Simulation summary

## indium zinc oxide (amorphous, 1 In per 1 Zn), O atom (bonded to 2 In and 1 Zn; 3.37 Å from the defect) at an O vacancy with one H 3.6 Å away (charge -1; as H on metal; the missing O was bonded to 1 In and 3 Zn; the metals nearest to the vacant site are In at 2.0 Å, Zn at 2.1 Å, In at 2.4 Å, In at 2.6 Å and Zn at 3.1 Å)
LAK on r²SCAN geometries results
remark: such values missed their lab check; a learned potential made the glass; it may ionize in a larger cell; metals trap two of the electrons, and in HSE06 such forms are almost never as stable as charge +1
nuclear quadrupole coupling constant C_Q of ¹⁷O: 4.57 MHz

## amorphous In-Zn oxide (In:Zn = 1:3), O atom (bonded to 1 In and 3 Zn; 2.76 Å from the defect) at two interstitial H from a split H2 (charge 0; as one H on metal and a hydroxyl; the metals nearest to either H are Zn at 1.6 Å, Zn at 1.7 Å, Zn at 2.5 Å, Zn at 2.5 Å and In at 2.7 Å)
LAK on r²SCAN geometries results
remark: such values missed their lab check; a learned potential made the glass; includes a lasting rearrangement of the glass
nuclear quadrupole coupling constant C_Q of ¹⁷O: 3.25 MHz

## amorphous In-Zn oxide (In:Zn = 2:1), O atom (bonded to 3 In; 2.80 Å from the defect) at an O vacancy with one H 2.7 Å away (charge -1; as H on metal; the missing O was bonded to 3 In and 1 Zn; the metals nearest to the vacant site are In at 1.5 Å, In at 2.1 Å, Zn at 2.2 Å, In at 2.4 Å and In at 3.7 Å)
DFT (r2SCAN) results
remark: such values missed their lab check; a learned potential made the glass; it may ionize in a larger cell; metals trap two of the electrons, and in HSE06 such forms are almost never as stable as charge +1
nuclear quadrupole coupling constant C_Q of ¹⁷O: 3.99 MHz
asymmetry parameter η of the electric field gradient tensor: 0.36

## amorphous In-Zn oxide (In:Zn = 1:5), O atom (bonded to 2 In and 3 Zn; 3.84 Å from the defect) at an O vacancy holding one H (charge -1; as H on metal; the missing O was bonded to 2 In and 2 Zn; nearest metals Zn at 1.8 Å, In at 2.3 Å, In at 2.4 Å, Zn at 2.7 Å and Zn at 3.6 Å)
LAK on r²SCAN geometries results
remark: such values missed their lab check; a learned potential made the glass; it may ionize in a larger cell; metals trap two of the electrons, and in HSE06 such forms are almost never as stable as charge +1
nuclear quadrupole coupling constant C_Q of ¹⁷O: 1.50 MHz